Calculated properties

F at an interstitial site in amorphous In-Ga-Zn oxide (In:Ga:Zn = 3:1:2 at. ratio), at a site where it rests at charge -1 as a fluoride ion, with F bonded to Zn at 1.94 Å, In at 2.18 Å, Fermi level at the conduction band minimum, against ½F2 by DD-PBE0 (remark: a learned potential made the glass; not checked against measurements; one site in one model) -> formation energy (charge -1) -3.23 eV
NH$_{2}$ on N(CH$_{3}$)$_{2}$-precovered Mo(110) (4.5 N(CH$_{3}$)$_{2}$/nm²), 1.12 nm² cell by r2SCAN+rVV10//rev-vdW-DF2 (remark: the same calculation in rev-vdW-DF2 missed its lab check on clean surfaces; the layer rearranges into a higher form than its reference, and a lower one may exist) -> formation energy (against NH3(g) and H2(g)) -0.90 eV, change in adsorption energy from the clean surface (positive if weaker) 0.40 eV
interstitial O in amorphous Ga-Zn-O with an Ga/Zn atomic ratio of 1/5, at a site where it rests at charge 0 as a peroxide ion, with O bonded to Zn at 1.94 Å, Zn at 2.00 Å, and O bonded to Zn at 1.96 Å, Zn at 1.97 Å, Fermi level at the conduction band minimum, against ½O2 by HISS (remark: a learned potential made the glass; not checked against measurements, and a related check on crystals missed; a single hole may be bound too weakly; one site in one model) -> formation energy (charge -1) -0.52 eV
substitutional N on the O site in amorphous In-Ga-O (In:Ga = 1:1), at an O site originally bonded to Ga at 1.82 Å, Ga at 2.01 Å, In at 2.16 Å, In at 2.20 Å, Fermi level at the conduction band minimum, against ½N2 and ½O2 by r²SCAN (remark: a learned potential made the glass; not checked against measurements, and a related check on crystals missed; one site in one model; includes a lasting rearrangement of the glass) -> formation energy (charge -1) 4.24 eV
Al(CH$_{3}$)Cl/γ-TiAl(110) (Al-terminated) by r2SCAN+rVV10//rev-vdW-DF2 (remark: the same calculation in rev-vdW-DF2 missed its lab check; the slab's lower magnetic state isn't used) -> formation energy (against Al(s), CH4(g), HCl(g) and H2(g)) -1.83 eV
atomic Si adsorbed on Rh(111) precovered with 10.2 Si per nm², 1.57 nm² cell by RPBE//rev-vdW-DF2 (remark: the same calculation in rev-vdW-DF2 missed its lab check on clean surfaces; the surface itself rearranges; an adsorbed state may be short-lived) -> formation energy (against SiH4(g) and H2(g)) -0.47 eV
C-on-Si substitutional center near the interface of SiO$_{2}$ with the polar basal planes of 4H-SiC, 1.4 Å into the 4H-SiC from interface 2, the C face, (000-1), of 4H-SiC against SiO2, at a site bonded to 4 C, Fermi level at the VBM of 4H-SiC, against graphite and Si by HSE06 (remark: one site in one model; includes a wider rearrangement of the stack; not checked against measurements) -> formation energy (charge +2) 2.34 eV, formation energy (charge -2) 10.37 eV
interstitial N$_{2}$ molecule in amorphous In-Ga-Zn oxide (In:Ga:Zn = 2:1:2), at a site beside a void where it rests at charge 0 as an N2 molecule, with N bonded to In at 2.48 Å, and N bonded to Zn at 2.38 Å, Fermi level at the conduction band minimum, against N2 gas by HISS (remark: a learned potential made the glass; not checked against measurements; without dispersion; one site in one model; includes a lasting rearrangement of the glass) -> formation energy (charge 0) 1.46 eV
peroxide defect formed by hole self-trapping (charge state +2) in amorphous In-Ga-Zn-O (In:Ga:Zn = 2:3:1), mean over sites at the top of the valence band, Fermi level at the conduction band minimum, against the perfect film by HISS (remark: a learned potential made the glass; not checked against measurements, and a related check on crystals missed) -> formation energy (charge +2) 4.63 eV
SiH$_{2}$N(C(CH$_{3}$)(NCH$_{3}$))(CH$_{3}$) on Ru(10$\bar{1}$1) by optB88-vdW//rev-vdW-DF2 (remark: the same calculation in rev-vdW-DF2 missed its lab check; some starts fell apart, so it may be short-lived) -> formation energy (against CH4(g), NH3(g), SiH4(g) and H2(g)) 0.46 eV
interstitial F in amorphous InGaZnO4 of low density (5.53 g/cm³), at a site where it rests at charge -1 as a fluoride ion, with F bonded to Zn at 1.99 Å, In at 2.22 Å, Zn at 2.25 Å, In at 2.52 Å, Fermi level at the conduction band minimum, against ½F2 by HSE06 (relaxed in HSE06) (remark: a learned potential made the glass; not checked against measurements; one site in one model) -> formation energy (charge -1) -3.34 eV
CH$_{3}$C(ads) on Ir(111) by optB88-vdW//rev-vdW-DF2 (remark: the same calculation in rev-vdW-DF2 missed its lab check) -> formation energy (against CH4(g) and H2(g)) 0.71 eV
Cl on O's site in amorphous In-Ga-Zn oxide (In:Ga:Zn = 1:3:2), at an O site originally bonded to Ga at 1.82 Å, Zn at 1.99 Å, Zn at 2.00 Å, Zn at 2.02 Å, Fermi level at the conduction band minimum, against ½Cl2 and ½O2 by HISS (remark: a learned potential made the glass; not checked against measurements; one site in one model) -> formation energy (charge +1) 3.16 eV
CHCHCHCC adsorbed on Al-terminated RuAl(100) precovered with 5.6 Cl per nm², 1.07 nm² cell by rev-vdW-DF2 (remark: this method missed its lab check on clean surfaces; the surface itself rearranges; the search may have missed a lower arrangement of the layer) -> formation energy (against CH4(g) and H2(g)) 6.81 eV, change in adsorption energy from the clean surface (positive if weaker) -0.04 eV
SiBr adsorbed on Si-terminated hexagonal MoSi2(10-11) by rev-vdW-DF2 (remark: this method missed its lab check) -> formation energy (against SiH4(g), HBr(g) and H2(g)) -1.80 eV
molecular N$_{2}$ at an interstitial site in a-In-Zn-O (In:Zn atomic ratio 1:3), at a site beside a void where it rests at charge 0 as an N2 molecule, with N bonded to no metal, and N bonded to Zn at 2.26 Å, Fermi level at the conduction band minimum, against N2 gas by HISS (remark: a learned potential made the glass; not checked against measurements; without dispersion; one site in one model; includes a lasting rearrangement of the glass) -> formation energy (charge 0) 2.16 eV
substitutional F on the O site in amorphous Ga-Zn-O (Ga:Zn = 5:1), at an O site originally bonded to Ga at 1.80 Å, Ga at 1.83 Å, Zn at 2.03 Å, Fermi level at the conduction band minimum, against ½F2 and ½O2 by HISS (remark: a learned potential made the glass; not checked against measurements; one site in one model; the ion has left its site, so it's more like an interstitial near a neutral vacancy) -> formation energy (charge -1) -0.26 eV
MoO$_{2}$NCl/β-Mo$_{2}$N(001) (mixed Mo/N termination) by r2SCAN+rVV10//rev-vdW-DF2 (remark: the same calculation in rev-vdW-DF2 missed its lab check) -> formation energy (against Mo(s), HCl(g), NH3(g), H2O(g) and H2(g)) -4.02 eV
Si-terminated HfSi(210) slab with CH$_{2}$CHC adsorbed (bulk axes b < c < a) by optB88-vdW//rev-vdW-DF2 (remark: the same calculation in rev-vdW-DF2 missed its lab check) -> formation energy (against CH4(g) and H2(g)) 2.80 eV
TaNF$_{3}$ on N-terminated ε-TaN(10$\bar{1}$1) by r2SCAN+rVV10//rev-vdW-DF2 (remark: the same calculation in rev-vdW-DF2 missed its lab check) -> formation energy (against Ta(s), HF(g), NH3(g) and H2(g)) -7.71 eV
a Si vacancy near the interface of pseudomorphic Si0.75Ge0.25 on Si(001), 2.0 Å into the Si from interface 1, at a site bonded to 4 Si, Fermi level at the VBM of Si0.75Ge0.25, against Si by HISS (remark: one site in one model; a nearby site is lower; a lower state of another sort isn't counted; not checked against measurements) -> formation energy (charge +2) 4.72 eV, formation energy (charge +1) 4.56 eV, formation energy (charge 0) 4.73 eV, formation energy (charge -1) 5.33 eV
substitutional N on the O site in amorphous In-Zn-O (In:Zn = 5:1), at an O site originally bonded to In at 2.04 Å, In at 2.07 Å, In at 2.11 Å, Fermi level at the conduction band minimum, against ½N2 and ½O2 by r²SCAN (remark: a learned potential made the glass; not checked against measurements, and a related check on crystals missed; one site in one model) -> formation energy (charge +1) 4.60 eV, formation energy (charge -1) 5.01 eV
Me-amd adsorbed on Al/Rh-terminated RhAl(110), Me-amd: N,N'-dimethylacetamidinate by optB88-vdW//rev-vdW-DF2 (remark: the same calculation in rev-vdW-DF2 missed its lab check) -> formation energy (against CH4(g), NH3(g) and H2(g)) 3.02 eV
CCHCHCHC adsorbed on Al/Ir-terminated IrAl(110) by r2SCAN+rVV10//rev-vdW-DF2 (remark: the same calculation in rev-vdW-DF2 missed its lab check) -> formation energy (against CH4(g) and H2(g)) 6.30 eV